According to r²SCAN, Zr₂Sc₂BaC₃ [P2₁/m] has a surface energy of the lowest termination of the easiest face of 0.34 J/m² and a work function of the lowest termination of the easiest face of 2.75 eV.
At the r²SCAN level, Cu2CdGe3S8 [P1] shows a density of 4.01 g/cm³, an energy above competing phases of 49 meV/atom and a cohesive energy of 3.56 eV/atom.
According to HSE06, InGaSb2 [Pna21] has a calculated band gap of 0.49 eV. In the lab, Ga0.5In0.5Sb (alloy, F-43m) shows a band gap of 0.43 eV.
According to r²SCAN, Mo₃₅WN₁₉ [Cm] has an energy of formation of -0.35 eV per atom.
At the r2SCAN+rVV10 level, a MgRb₂SiTe₂Se₂(010) slab [Fmm2] shows a semilocal ionisation energy of 3.61 eV and a semilocal electron affinity of 1.46 eV.
At the r2SCAN+rVV10 level, a Sc₂CdTe₄(111) slab [Fd3̄m] shows a surface energy of 0.62 J/m².
At the r²SCAN level, the (100) surface of BaTi6O12 [I4/m] shows an adsorption energy of whole H2 in r2SCAN of -0.11 eV.
According to HSE06+D3, Na₂CsSb [Fm3̄m] has a volume of 29.6 Å³ per atom.
According to r²SCAN, EuAg₃MgIr₃S₈O₃₂ [C2/m] has a shear modulus of 29 GPa and a Young's modulus of 76 GPa.
According to r²SCAN, a GaFe₈(332̄) slab [C2/m] has a surface energy of 2.46 J/m².
According to r²SCAN, Re₃TiN₂ [P6₃/mmc] has an energy of formation of -0.67 eV per atom.
According to PBEsol, Cu₃Ni₂Y [Imm2] has an energy of formation of -0.24 eV per atom.
At the HSE06 level, TiO₂ (titanium(IV) oxide) [I4/mmm] shows a calculated band gap of 4.38 eV. As measured, TiO2 (anatase, I41/amd) has a band gap of 3.2 eV (bulk).
At the r2SCAN+U level, AcCuO3 [Pm-3m] shows a calculated band gap of 0.23 eV.
According to r²SCAN, Hf₃Y₂N₆ [C2/m] has a density of 8.73 g/cm³ and a cohesive energy of 6.99 eV/atom.
According to r2SCAN+rVV10, the (10-11) surface of InGa3(BO3)4 [R32] has a semilocal ionisation energy of 8.19 eV and a semilocal electron affinity of 4.93 eV.